r²SCAN run on Cd1 Ge1 O4 Zn1 (space group #74) finished: lattice constant a = 5.959 Å, lattice constant b = 6.086 Å, lattice constant c = 8.912 Å
r²SCAN run on PdHgRh2O6 (space group Cmmm), Cl substituting for O (2-fold site), 1 in 18 finished: lattice constant a = 7.346 Å, lattice constant b = 10.54 Å, lattice constant c = 3.080 Å, mean distance from the doped site to its 2 nearest neighbours = 2.204 Å, change in volume per atom = 3.426 %
r²SCAN run on MgSc2Zn (space group P4mm), Al substituting for Zn, 1 in 8 finished: lattice constant a = 3.158 Å, lattice constant c = 8.474 Å, mean distance from the doped site to its 12 nearest neighbours = 2.980 Å, change in volume per atom = 0.242 %
r²SCAN run on ordered Sn0.0625Si0.4375Ge0.5 (space group #38) finished: lattice constant a = 7.948 Å, lattice constant b = 7.943 Å, lattice constant c = 11.21 Å
r²SCAN run on Ru1 V3 Zr2 (space group #194) finished: lattice constant a = 5.282 Å, lattice constant c = 8.179 Å, density = 7.333 g/cm³, mean distance to the nearest neighbour = 2.690 Å, shortest distance between two atoms = 2.562 Å
r²SCAN run on ordered CdS0.2Te0.8 (space group #8), Bi_Te center (site 2 of 2), 1 out of 12 finished: lattice constant a = 7.878 Å, lattice constant b = 22.70 Å, lattice constant c = 4.527 Å, mean distance from the doped site to its 4 nearest neighbours = 2.843 Å, change in volume per atom = 0.421 %
r²SCAN run on Au1 Bi6 Pd3 Sb2 (space group #148) finished: lattice constant a = 9.448 Å, lattice constant c = 12.01 Å
r²SCAN run on Fe4 Pd3 Pt1 (space group #51) finished: lattice constant a = 8.773 Å, lattice constant b = 5.434 Å, lattice constant c = 4.618 Å